Simulation summary

Ba2Ag, (100) film, about 12 Å thick
functional: PBEsol
vacuum work function: 2.72 eV

(001) Au2Ba3Ge4 surface in C2/m, slab thickness = 9.0 Å
functional: PBEsol
vacuum work function: 3.28 eV

PtSnHfS6, Sb on the Pt site (SbPt) in a sheet, 1 out of 4
functional: r2SCAN
vacuum work function: 5.80 eV

Al2Hf3, (100)-oriented film, thickness of about 11 Å, with substitution of the outermost Al by Sn
functional: HSE06
vacuum work function: 3.97 eV

(110) Cu4Co3 surface in Imm2, slab thickness = 10.1 Å
functional: BLYP
vacuum work function: 4.49 eV

(100) Al3ZnTi2 surface in Cmmm, slab thickness = 7.7 Å
functional: vdW-DF3-opt1
vacuum work function: 4.30 eV

Bi2GaIn, (110)-oriented film, thickness t ≈ 13 Å (ordered-cell indices), P substitution at the outermost Bi sites
functional: WC
vacuum work function: 4.22 eV

(100) Sn2Nb2ZrHf surface in I4mm, slab thickness = 6.0 Å
functional: SOGGA
vacuum work function: 4.22 eV